Simulation summary

At the PBE level, Pd3Pt2Fe2 [I4/mmm] shows a magnetization M of 1.01 μB per atom.
At the PET-OMAD-S (machine-learned potential) level, Sr3ZrSn2O9 [Cmmm] (-1% biaxial strain in the (010) plane) shows a volume per atom of 13.4 Å³ per atom.
At the PBE+D4 level, GaIn3Se3S [P3m1] shows a calculated VBM–CBM gap of 0.46 eV.
At the r2SCAN+D3(BJ) level, VTaO5 [Pmn21] (-0.8% biaxial strain in the (010) plane) shows a ΔE vs. the undeformed cell of 1.957 meV atom⁻¹ and an average in-plane stress (σ_xx + σ_yy)/2 (tensile > 0) of -3.028 GPa.